Calculated properties

compound, symmetry, system, experiment, functional, remark, result
LaScSi (100) surface, I4/mmm, 4.3-Å-thick slab, -, PBE, -, surface formation energy 0.99 J m-2
SiGe (010) surface, Amm2, H-terminated 13.9 Å slab, -, PBE, -, ionization energy 4.41 eV
LaNiGa2, Cmmm, -, -, LDA, -, mean density of states in a window of roughly ±0.2 eV centred on EF 0.718 states/eV per atom
hexagonal VB2 (11-20) surface, -, 6.0-Å-thick slab, -, r2SCAN, -, mean density of states in a window of roughly ±0.2 eV centred on EF 0.335 states/eV per atom
calcite-type AlBO3, R-3c, "mercury replacing aluminum, site fraction 1/8", -, r2SCAN, -, net spin magnetisation per cell 1 Bohr magnetons; maximum site-projected spin moment 0.195 Bohr magnetons
ThCoSn, P-62m, -, -, LDA, -, mean density of states in a window of roughly ±0.4 eV centred on EF 0.562 states/eV per atom
InGa2Al3N6, Cm, "neutral aluminum vacancy (site 1 of 3), 36 atoms per supercell", -, LDA, -, net spin magnetisation per cell 3 Bohr magnetons; maximum site-projected spin moment 0.709 Bohr magnetons
MnFe, -, "(101)-oriented slab, roughly 8 Å in thickness, a {111} face of the cubic parent, outermost manganese substituted with palladium", -, PBEsol, doubtful, spin polarisation of the electronic states near the Fermi level -14.61 %; maximum site-projected spin moment 1.977 Bohr magnetons
AgAl (11-20) surface, P-6m2, 7.3-Å-thick slab, -, PBEsol, -, work function Φ 4.23 eV
ThCr2Si2-type SrCo2P2, -, -, -, PBEsol, -, enthalpy of formation -0.89 eV atom⁻¹
Bi2O2Te, I4/mmm, -, -, MACE-MPA-0 (machine-learned potential), -, cell volume per atom 20.6 Å³ per atom
TaW3S6Te2, P3m1, "I substituting for Te (9-fold site), 1 in 6", -, optB88-vdW, doubtful, mean density of states in a window of roughly ±0.4 eV centred on EF 0.182 states/eV per atom
Ti2VMoSi8, C222, -, -, r²SCAN+rVV10, -, cell volume per atom 13.4 Å³ per atom
Ge2SSe, Pmn21, "Al substituting for Ge (next to 3 S), 1 in 16", -, LDA, doubtful: it includes the strain energy of another functional's geometry, substitution energy -0.23 eV
TaVC2 (10-10) surface, R-3m, 3.5-Å-thick slab, -, PET-OMat-S (machine-learned potential), -, surface formation energy 2.57 J m-2
MoN (10-10) surface, P63/mmc, 7.4-Å-thick slab, -, BLYP, -, mean density of states in a window of roughly ±0.2 eV centred on EF 0.608 states/eV per atom
Hf2ZrSnO8, Immm, -, -, LAK, -, reciprocal of the direction-averaged inverse hole effective mass 1.855 m_e
NaAsF6, Fm-3m, "(001) surface, 8.1 Å film", -, HSE06, -, "calculated direct gap Eg,dir 7.719 eV"
Ir5CoAl6 (010) surface, Cmmm, 12.7-Å-thick slab, -, PBE, -, work function Φ 4.99 eV
Na2BaMgN2O8, P-3, -, -, PBE, -, average high-frequency dielectric constant 2.946; directionally averaged long-wavelength refractive index 1.716; linear birefringence (e-ray index minus o-ray index) -0.007
hexagonal CdTe (11-20) surface, -, 9.2-Å-thick slab, CdTe (F-43m): ionisation energy 5.72 eV, HSE06@PBE, -, ionization energy 5.82 eV
Ti, P6/mmm, "neutral Ti interstitial, 36-atom cell, from the pure elements", -, PET-OMat-S (machine-learned potential), -, ΔEf 4.00 eV
Nb8FeCoSi2, P422, -, -, MACE-MPA-0 (machine-learned potential), -, enthalpy of formation -0.35 eV atom⁻¹
Al2AsPO8, I-4, -, -, PBE+D3, -, calculated widest DOS gap near the Fermi level EF 4.625 eV; calculated ε(lowest unoccupied) − ε(highest occupied) 4.625 eV
NaLi5ZnGa2, Cm, -, -, r²SCAN+D3(BJ), -, calculated bandgap 0.00 eV
InGa3O6, R3, -, -, PBEsol, -, cell volume per atom 10.4 Å³ per atom
BaSrZrTiO6, F-43m, -, -, PBEsol, doubtful: the cell and its end members may not have kept one structure, formation energy referenced to the Fm-3m phases of Ba2ZrTiO6 and Sr2ZrTiO6 3.500 meV per atom
hcp Y (11-20) surface, P63/mmc, 9.0-Å-thick slab, -, r2SCAN, -, mean density of states in a window of roughly ±0.2 eV centred on EF 1.869 states/eV per atom
Cd6S3TeSe2 (10-10) surface, P31m, 6.5-Å-thick slab, -, PBE, -, ionization energy 5.79 eV
Ti3MoSi2C6, C2, -, -, LDA, "doubtful: the average over energy may be far from the value at the Fermi level itself, and can even change the other way", mean density of states in a window of roughly ±0.4 eV centred on EF 0.457 states/eV per atom
Mo3B2 (100) surface, P4/mbm, 6.0-Å-thick slab, -, PBE, -, mean density of states in a window of roughly ±0.2 eV centred on EF 0.501 states/eV per atom
TaWTi2N4, P3m1, "oxygen replacing nitrogen (site 8 of 8), O doping level: 12.5%", -, LDA, -, mean density of states in a window of roughly ±0.4 eV centred on EF 0.408 states/eV per atom